First-principles data

| compound | space group | case | method | remark | isotropic hfcc a(³¹P) [MHz] | b(³¹P) (A∥ = a + 2b) [MHz] |
|---|---|---|---|---|---|---|
| cubic gallium monophosphide | - | complex of an oxygen substitutional on phosphorus and a magnesium substitutional on gallium, charge -1, spin 1/2, about Cs symmetry, nucleus: P with 4 Ga at 2.35 to 2.36 Å, 5.95 Å from the atom with the most spin, mean of 2 alike | r²SCAN on HSE06 geometries | the isotropic part lacks core polarization | 70.5 | 5.94 |
| sinoite (disilicon dinitride oxide) | - | complex of a phosphorus substitutional on silicon and a carbon substitutional on nitrogen, charge -1, spin 1/2, about C1 symmetry, nucleus: P with 1 C at 1.71 Å, 1 O at 1.74 Å and 2 N at 1.74 to 1.86 Å, part of the defect and with the most spin | HSE06 | this charge is never the stable one; the isotropic part lacks core polarization | 3169 | 130 |
| zinc-blende InP | F-43m | C on P's site next to C on P's site, charge +1, spin 1/2, about Cs symmetry, nucleus: P with 4 In at 2.55 to 2.57 Å, 2.55 Å from the atom with the most spin, mean of 2 alike | r²SCAN on HSE06 geometries | this charge is never the stable one; the isotropic part lacks core polarization | 81.9 | 13.4 |
| ZrSiO$_{4}$ (zirconium(IV) silicate) | No. 141 | complex of an oxygen vacancy and a phosphorus substitutional on silicon, charge 0, spin 1/2, about Cs symmetry, nucleus: P with 3 O at 1.60 to 1.63 Å, part of the defect, 3.08 Å from the atom with the most spin | r²SCAN on HSE06 geometries | the isotropic part lacks core polarization | 952 | 26.2 |